First-principles data

Crystal, Symmetry, Method, Result
CuAuSe3S, P21/m, r²SCAN, 46 component of the elastic stiffness tensor in Voigt notation 5.3 GPa
Ba3SrBr8, "I4/mmm, no. 139", r²SCAN+rVV10 shifted to the HSE06 gap, long-wavelength index of refraction 1.79; electronic contribution to the dielectric constant 3.20; n(589 nm) 1.82; Δn (long-wavelength limit) 0.001; birefringence Δn at 589 nm 0.001; Abbe number (ν_d) 36
LaGd2Mg3Pd2Au, "Amm2, no. 38", r²SCAN, DOS(E_F) (with SOC) 0.68 per eV per atom
ScOF (scandium oxyfluoride), "Pmmn, no. 59", r²SCAN + spin-orbit coupling, valence-band spin splitting Δ_v 0.00 meV; spin-splitting parameter α of the valence band 0.00 eV Å; conduction-band spin splitting 0.00 meV; SOC-induced spin-splitting parameter α (conduction band) 0.00 eV Å
KAgZnCl4, "P21/m, no. 11", r²SCAN+rVV10, number of electrons in occupied 3p states per K atom 6.0; band center ε_3p − E_VBM of occupied K states -12.19 eV; number of electrons in occupied 4d states per Ag atom 9.9; band center ε_4d − E_VBM of occupied Ag states -1.36 eV; number of electrons in occupied 3d states per Zn atom 10; band center ε_3d − E_VBM of occupied Zn states -5.64 eV
Ag3Zn4Al4, "P-1, no. 2", r²SCAN, 11 component of the elastic stiffness tensor in Voigt notation 116 GPa; 12 component of the elastic stiffness tensor in Voigt notation 83.4 GPa; 13 component of the elastic stiffness tensor in Voigt notation 83.3 GPa; 22 component of the elastic stiffness tensor in Voigt notation 125 GPa; 23 component of the elastic stiffness tensor in Voigt notation 63.0 GPa; 33 component of the elastic stiffness tensor in Voigt notation 150 GPa
MnFeS2, "P-4m2, no. 115", r²SCAN+rVV10, VB effective density of states at room temperature 7e+20 per cm³; VB1–VB2 splitting in the spin channel of the VBM 0.83 eV; absolute energy difference between the majority- and minority-spin VBMs 0.70 eV
SrCoSi, P4/nmm, r²SCAN+rVV10, magnitude of C_Q(Co) 28.9 MHz; highest nuclear quadrupole resonance frequency of cobalt 6.18 MHz; electric field gradient V_zz at Si 1.62 ×10²¹ V/m²; EFG asymmetry parameter η at the Si site 0.00
Sr2AlSbO6, Fm-3m, r²SCAN, electron effective mass 0.34 m_e
Sc2VCo3, "P63/mmc, no. 194", r²SCAN, number of electrons in occupied 3d states per Sc atom 2.0; occupied Sc 3d band centre relative to E_F -2.01 eV; number of electrons in occupied 3d states per V atom 4.0; occupied V 3d band centre relative to E_F -2.01 eV; number of electrons in occupied 3d states per Co atom 7.9; occupied Co 3d band centre relative to E_F -1.94 eV
Ba3SrMg2, "P4mm, no. 99", r²SCAN, formation enthalpy -0.04 eV atom⁻¹
Na3SbS3, P213, r²SCAN + spin-orbit coupling, r2SCAN gap with SOC 2.74 eV
SrMg3(P2O7)2, "P21/c, no. 14", r²SCAN + spin-orbit coupling, valence-band spin splitting Δ_v 0.00 meV; spin-splitting parameter α of the valence band 0.00 eV Å; conduction-band spin splitting 0.00 meV; SOC-induced spin-splitting parameter α (conduction band) 0.00 eV Å
CaNb4O8, "Cm, no. 8", r²SCAN, number of electrons in occupied 4d states per Nb atom 3.0; occupied Nb 4d band centre relative to E_F -5.41 eV; number of electrons in occupied 2p states per O atom 4.9; occupied O 2p band centre relative to E_F -6.09 eV
C4H7NO4 (aspartic acid), "C2/c, no. 15", r²SCAN+rVV10, electric field gradient V_zz at N 2.58 ×10²¹ V/m²; EFG asymmetry parameter η at the N site 0.17; magnitude of C_Q(N) 1.27 MHz; highest nuclear quadrupole resonance frequency of nitrogen 1.01 MHz
FeRhIr2, P4/mmm, r²SCAN, total magnetic moment per atom 0.00 μB/atom